Sr5Ga2As6 (strontium gallium arsenide) [Pbam] by r2SCAN -> crystal density 4.80 g/cm3, energy above the convex hull of competing phases 7 meV/atom, cohesive energy of the solid 3.57 eV/atom
LaHf2F11 (lanthanum hafnium fluoride) [Ibam] by r2SCAN -> crystal density 5.36 g/cm3, energy above the convex hull of competing phases 8 meV/atom, cohesive energy of the solid 6.07 eV/atom
Na-Ni-Al compound NaNi2Al [P6_3/mmc] by r2SCAN -> crystal density 3.76 g/cm3, energy above the convex hull of competing phases 401 meV/atom, cohesive energy of the solid 3.48 eV/atom, density of states at the Fermi level 0.56 per eV per atom
Ho2Ge2O7 (holmium pyrogermanate) [Fd-3m] by r2SCAN -> crystal density 8.09 g/cm3, energy above the convex hull of competing phases -51 meV/atom
K2Cu5Te5 (potassium copper telluride) [Cmcm] by r2SCAN+rVV10 -> crystal density 5.70 g/cm3, energy above the convex hull of competing phases -2 meV/atom, cohesive energy of the solid 3.34 eV/atom, density of states at the Fermi level 0.19 per eV per atom
Nd3BiO6 (neodymium bismuth oxide) [Ia-3] by r2SCAN -> crystal density 7.11 g/cm3, energy above the convex hull of competing phases 42 meV/atom
K4As2Se5 [P2_1/c] by r2SCAN -> crystal density 3.22 g/cm3, energy above the convex hull of competing phases -11 meV/atom, cohesive energy of the solid 2.94 eV/atom
TbRh2Ge2 (terbium rhodium germanide) [I4/mmm] by r2SCAN -> crystal density 9.73 g/cm3, energy above the convex hull of competing phases -42 meV/atom, density of states at the Fermi level 0.49 per eV per atom
Sc2Ru12P7 (scandium ruthenium phosphide) [P-6] by r2SCAN -> crystal density 8.69 g/cm3, energy above the convex hull of competing phases -27 meV/atom, cohesive energy of the solid 5.89 eV/atom, density of states at the Fermi level 0.48 per eV per atom
Pd4SnAs (palladium tin arsenide) [P2_1/m] by r2SCAN -> crystal density 10.34 g/cm3, energy above the convex hull of competing phases 51 meV/atom, cohesive energy of the solid 4.18 eV/atom, density of states at the Fermi level 0.31 per eV per atom
HfZr [P4/mmm], no spin by r2SCAN -> crystal density 9.81 g/cm3, cohesive energy of the solid 5.97 eV/atom, density of states at the Fermi level 1.411 per eV per atom
HfMoTc2 [Fm-3m] by r2SCAN -> crystal density 12.24 g/cm3, energy above the convex hull of competing phases -12 meV/atom, cohesive energy of the solid 6.45 eV/atom, density of states at the Fermi level 0.35 per eV per atom
Sc-Zr compound Sc2Zr [C2/m] by r2SCAN+rVV10 -> crystal density 4.17 g/cm3, energy above the convex hull of competing phases 8 meV/atom, cohesive energy of the solid 4.80 eV/atom, density of states at the Fermi level 0.81 per eV per atom
Sr3NdMn2O8 (strontium neodymium manganese oxide) [Amm2] by r2SCAN -> crystal density 5.88 g/cm3, energy above the convex hull of competing phases -13 meV/atom, density of states at the Fermi level 0.06 per eV per atom
Mn-Al compound Mn3Al4 [Immm] by r2SCAN -> crystal density 4.49 g/cm3, energy above the convex hull of competing phases 120 meV/atom, cohesive energy of the solid 3.62 eV/atom, density of states at the Fermi level 0.53 per eV per atom
SrZn15V16O48 (strontium zinc vanadium oxide) [P1] by r2SCAN+U -> crystal density 5.09 g/cm3, energy above the convex hull of competing phases 43 meV/atom
ScTi2N2 (scandium titanium nitride) [Immm] by r2SCAN -> crystal density 4.55 g/cm3, energy above the convex hull of competing phases 48 meV/atom, cohesive energy of the solid 6.29 eV/atom, density of states at the Fermi level 0.51 per eV per atom
Mn2VSi (manganese vanadium silicide) [Fm-3m] by r2SCAN -> crystal density 7.03 g/cm3, energy above the convex hull of competing phases -22 meV/atom, cohesive energy of the solid 4.35 eV/atom, density of states at the Fermi level 0.44 per eV per atom
MnAl5 [R-3c] by r2SCAN -> crystal density 3.51 g/cm3, energy above the convex hull of competing phases 49 meV/atom, cohesive energy of the solid 3.64 eV/atom, density of states at the Fermi level 0.41 per eV per atom
K3AuTe (potassium gold telluride) [Pnma] by r2SCAN -> crystal density 3.74 g/cm3, energy above the convex hull of competing phases 61 meV/atom, cohesive energy of the solid 2.46 eV/atom
Pt2Te3 (platinum telluride) [R-3m] by r2SCAN+rVV10 -> crystal density 10.66 g/cm3, energy above the convex hull of competing phases -2 meV/atom, cohesive energy of the solid 4.33 eV/atom, density of states at the Fermi level 0.26 per eV per atom
K3EuP2O8 [P2_1/m] by r2SCAN -> crystal density 3.84 g/cm3, energy above the convex hull of competing phases -57 meV/atom, cohesive energy of the solid 5.14 eV/atom
DyRhH2 (dysprosium rhodium hydride) [P4/mmm] by r2SCAN -> crystal density 9.74 g/cm3, energy above the convex hull of competing phases 60 meV/atom, density of states at the Fermi level 0.32 per eV per atom
PdSnAs [P21/c] by r2SCAN+rVV10 -> crystal density 8.22 g/cm3, energy above the convex hull of competing phases 13 meV/atom, cohesive energy of the solid 4.02 eV/atom, density of states at the Fermi level 0.16 per eV per atom
AuSbS [Pnma] by r2SCAN -> crystal density 7.37 g/cm3, energy above the convex hull of competing phases 190 meV/atom, cohesive energy of the solid 2.96 eV/atom, density of states at the Fermi level 0.06 per eV per atom
W2N3 (ditungsten trinitride) [Cm] by r2SCAN+rVV10 -> crystal density 12.61 g/cm3, energy above the convex hull of competing phases -105 meV/atom, cohesive energy of the solid 6.86 eV/atom, density of states at the Fermi level 0.02 per eV per atom
Co2TaTe2 (cobalt tantalum telluride) [Pbam] by r2SCAN+rVV10 -> crystal density 9.39 g/cm3, energy above the convex hull of competing phases 59 meV/atom, cohesive energy of the solid 4.92 eV/atom, density of states at the Fermi level 0.43 per eV per atom
Hf27C18N10 [P3m1], non-spin-polarized by r2SCAN -> crystal density 12.78 g/cm3, cohesive energy of the solid 7.82 eV/atom, density of states at the Fermi level 0.145 per eV per atom
RbPt4Si4 (rubidium platinum silicide) [I4/m] by r2SCAN -> crystal density 9.82 g/cm3, energy above the convex hull of competing phases -70 meV/atom, cohesive energy of the solid 5.40 eV/atom, density of states at the Fermi level 0.12 per eV per atom
ThGe2 (thorium digermanide) [Cmmm] by r2SCAN+rVV10 -> crystal density 8.98 g/cm3, energy above the convex hull of competing phases -51 meV/atom, cohesive energy of the solid 5.52 eV/atom, density of states at the Fermi level 0.32 per eV per atom [experimental value: ThGe2 (ZrSi2 type, Cmcm): density = 8.66 g/cm³ (X-ray)]
Pr2Pd2O7 (praseodymium palladium oxide) [Fd-3m] by r2SCAN -> crystal density 7.07 g/cm3, energy above the convex hull of competing phases -31 meV/atom
InAsTe [Pnma] by r2SCAN+rVV10 -> crystal density 5.81 g/cm3, energy above the convex hull of competing phases 69 meV/atom, cohesive energy of the solid 2.98 eV/atom [experimental value: InAsTe (cubic): density = 6.1 g/cm³ (calculated from lattice parameter, X-ray diffraction)]